| Crystal | Symmetry | System | Functional | E_strained − E_unstrained [meV per atom] | Direction-averaged in-plane stress σ_ip (positive for tension) [GPa] |
|---|---|---|---|---|---|
| Ag3SO4F | #215 | under biaxial strain of -3.6% in the (001) plane | SevenNet-0 (machine-learned potential) | 1.742 | -0.784 |